* isolated system of one neutral beryllium atom and one neutral lead atom, lowest electronic state found, relative to the separate atoms: scalar-relativistic CCSD(T) (remark: not checked against measurements; lacks spin-orbit coupling, which matters here; less sure, as one determinant describes the pair poorly) two-body interaction energy at 2.2 Å separation -0.677 eV
* an isolated pair of neutral In and Ta atoms, lowest electronic state found, relative to the separate atoms: scalar-relativistic r²SCAN (remark: not checked against measurements; lacks spin-orbit coupling, which matters here) two-body interaction energy at 1.1 Å separation 172.3 eV, two-body interaction energy at 1.2 Å separation 113.2 eV, two-body interaction energy at 1.3 Å separation 74.77 eV, two-body interaction energy at 1.4 Å separation 49.62 eV, two-body interaction energy at 1.5 Å separation 33.01 eV, two-body interaction energy at 1.6 Å separation 21.96 eV
* isolated system of one neutral boron atom and one neutral tantalum atom, lowest electronic state found, relative to the separate atoms: scalar-relativistic LDA (remark: not checked against measurements) two-body interaction energy at 0.15 Å separation 10703.5 eV, two-body interaction energy at 0.2 Å separation 5890.4 eV, two-body interaction energy at 0.25 Å separation 3572.1 eV, two-body interaction energy at 0.3 Å separation 2324.5 eV, two-body interaction energy at 0.35 Å separation 1575.2 eV, two-body interaction energy at 0.4 Å separation 1093.8 eV
* an isolated pair of neutral K and Ga atoms, lowest electronic state found, relative to the separate atoms: scalar-relativistic CCSD(T) (remark: not checked against measurements) two-body interaction energy at 1.1 Å separation 65.58 eV, two-body interaction energy at 1.2 Å separation 44.63 eV, two-body interaction energy at 1.3 Å separation 30.62 eV, two-body interaction energy at 1.4 Å separation 21.27 eV, two-body interaction energy at 1.5 Å separation 15.00 eV, two-body interaction energy at 1.6 Å separation 10.73 eV
* an isolated pair of neutral Ne and Pd atoms, lowest electronic state found, relative to the separate atoms: scalar-relativistic ωB97M-V (remark: not checked against measurements) two-body interaction energy at 1.8 Å separation 1.906 eV, two-body interaction energy at 2 Å separation 0.800 eV, two-body interaction energy at 2.2 Å separation 0.340 eV, two-body interaction energy at 2.4 Å separation 0.141 eV, two-body interaction energy at 2.6 Å separation 0.053 eV
* isolated system of one neutral hydrogen atom and one neutral germanium atom, lowest electronic state found, relative to the separate atoms: scalar-relativistic PBE0 (remark: not checked against measurements) two-body interaction energy at 0.05 Å separation 6268.6 eV, two-body interaction energy at 0.07 Å separation 3936.4 eV, two-body interaction energy at 0.1 Å separation 2314.4 eV, two-body interaction energy at 0.125 Å separation 1621.0 eV, two-body interaction energy at 0.15 Å separation 1187.0 eV, two-body interaction energy at 0.2 Å separation 685.4 eV
* isolated system of one neutral zinc atom and one neutral lutetium atom, lowest electronic state found, relative to the separate atoms: scalar-relativistic CCSD(T) (remark: not checked against measurements; less sure, as one determinant describes the pair poorly) two-body interaction energy at 2 Å separation 3.267 eV
* an isolated pair of neutral Ne and Hf atoms, lowest electronic state found, relative to the separate atoms: scalar-relativistic r²SCAN (remark: not checked against measurements) two-body interaction energy at 0.6 Å separation 570.1 eV, two-body interaction energy at 0.7 Å separation 322.2 eV